amorphous multicomponent oxide with In, Ga and Zn cations in a mole ratio of 2:1:3, O atom (bonded to 2 In and 1 Zn at 1.89 to 2.12 Å), pristine, quenched model 1; DFT (r2SCAN) (remark: such values missed their lab check; a learned potential made the glass); ¹⁷O quadrupole coupling constant (C_Q) 3.84 MHz; EFG tensor asymmetry 0.82
gas-phase reaction Li(allyl) → Li + allyl; ωB97M(2)//PBE0-D3(BJ) (remark: not checked against measurements); BDE_298 210.9 kJ/mol